Task: estimate the r²SCAN+U result for orthorhombic BFe2O4 (space group Pmc21, #26).
Answer: distance to the next valence band of its spin 0.00 eV

Task: estimate the r2SCAN meta-GGA result for monoclinic AgF5Ru (space group C2/c, #15).
Answer: distance to the next valence band of its spin 0.23 eV

Task: estimate the r²SCAN+U+rVV10 result for tetragonal Br4FeRa (space group I4122, #98).
Answer: distance to the next valence band of its spin 0.77 eV

Task: estimate the r²SCAN+U result for triclinic FO11V6 (space group P1, #1).
Answer: distance to the next valence band of its spin 0.40 eV

Q: What does r²SCAN+U+rVV10 give for Rb2HgMnBr6 (space group C2/m)?
A: The distance to the next valence band of its spin is 0.47 eV.

Q: What does r²SCAN+U give for triclinic Cr8O21 (space group P-1, #2)?
A: The distance to the next valence band of its spin is 0.01 eV.

Task: estimate the r2SCAN meta-GGA result for CsLiGd2O4 (space group Cmcm).
Answer: distance to the next valence band of its spin 0.00 eV

Task: estimate the r²SCAN+rVV10 result for CsAuPuTe3 (space group P21/m).
Answer: distance to the next valence band of its spin 0.00 eV

Q: What does r²SCAN+U+rVV10 give for monoclinic Cl8Fe2FrNa (space group C2/m, #12)?
A: The distance to the next valence band of its spin is 0.01 eV.

Q: What does r²SCAN+rVV10 give for RbBiMnSe3 (space group P21/m)?
A: The distance to the next valence band of its spin is 0.00 eV.

Task: estimate the r²SCAN+rVV10 result for orthorhombic BaMgMnTe3 (space group Cmcm, #63).
Answer: distance to the next valence band of its spin 0.00 eV

Task: estimate the r²SCAN+U result for monoclinic AgO8P2W (space group C2/m, #12).
Answer: distance to the next valence band of its spin 0.11 eV